Q: What does rev-vdW-DF2 give for monoclinic HfLi<sub>2</sub>K<sub>2</sub>Se<sub>4</sub> in No. 12?
A: The calculated lowest direct bandgap is 1.092 eV.

Q: What does HISS+SOC give for orthorhombic ZnPt<sub>2</sub>Ca<sub>2</sub> in No. 71?
A: The atomic volume is 21 Å^3/atom.

Q: What does DFT-r2SCAN give for rhombohedral Sn<sub>2</sub>ScLiO<sub>6</sub> in No. 146?
A: The E<sub>form</sub> is -2.4 eV/atom.

Q: What does DFT-r2SCAN give for rhombohedral RuFeK<sub>2</sub>O<sub>6</sub> in No. 160 (under uniaxial strain of -1% in the [0001] direction)?
A: The density of states within about 0.2 eV of the Fermi energy is 0.161 states/eV per atom, the spin polarization near the Fermi level is 14.77 %, the maximum spin magnetic moment on a single atom is 1.709 μB, the strain energy is 0.463 meV atom⁻¹ and the uniaxial stress σ (positive in tension) is -0.737 GPa.